Computed values

Compound	Space group	Theory	Remark	Volume [Å³ per atom]
ZrCuAu<sub>2</sub>Te<sub>4</sub>	Fmm2	HSEsol	doubtful: it relaxed to a cell whose proportions differ from the given one's by over 8%	29
FeSi-type AlPd	-	PBEsol	-	14
HfTi3Cr2Ir2	I4mm	optPBE-vdW	-	15
ordered Hf<sub>0.5</sub>Zr<sub>2.5</sub>GaO	Amm2	SevenNet-l3i5 (machine-learned potential)	-	17
Sn3SiGe2N8	Cm	PBEsol	-	11
Sc2SeS	R3m	PBEsol	-	18
LaScCu2Ni2	P-3m1	r2SCAN	-	17
NaLuSe2	R-3m	HSE06	-	25